First-principles data

1. K2Ni2TeO6 (C2/m, No. 12): r2SCAN+U electron occupation of the 5p subshell per tellurium atom 1.2, occupied Te 5p band centre relative to the VBM -5.45 eV, electron occupation of the 2p subshell per oxygen atom 5.1, occupied O 2p band centre relative to the VBM -2.65 eV
2. LaYIn2 (Pmmm, No. 47): DFT (r2SCAN) electron occupation of the 5s subshell per indium atom 1.2, band center ε_5s − E_F of occupied In states -5.60 eV, electron occupation of the 5p subshell per indium atom 2.1, band center ε_5p − E_F of occupied In states -1.88 eV